## Ni3Ca2O8(110) surface in C2/m, 10.0 Å film
HSEsol results
calculated lowest direct bandgap: 2.009 eV

## V2SeS3H2 in Pm
HSE12 results
calculated bandgap energy: 1.67 eV

## NiRu4Y5(110) surface in P4/mmm, 9.5 Å film
HSE06 results
calculated bandgap energy: 0.00 eV

## W3TaS4Se4 in Imm2, neutral selenium-on-sulfur antisite (SeS) (next to 1 Ta and 2 W), 24-atom cell, from the pure elements
rVV10 results
formation enthalpy: 0.67 eV

## BiMoO4(010) surface in Pnc2, 5.4 Å film
optB86b-vdW results
calculated bandgap energy: 0.00 eV

## TiS in P6_3/mmc, selenium incorporated on the sulfur sublattice (SeS), 1 in 18
optB88-vdW results
density of states N(E) averaged over approximately E_F ± 0.4 eV: 0.675 states/eV per atom

## ordered Hf0.5Zr0.5S1.25Te0.75 in P1, neutral tellurium-on-sulfur antisite (TeS) (site 4 of 5), 24-atom cell, from the pure elements
PET-MAD-S 1.6 (machine-learned potential) results
remark: doubtful: it includes the strain energy of another functional's geometry
formation enthalpy: 1.43 eV

## MgHg3Se2Te2 in Pmm2, Al substituting for Hg (next to 2 Se and 2 Te), 1 in 12
r²SCAN results
substitutional energy: -0.71 eV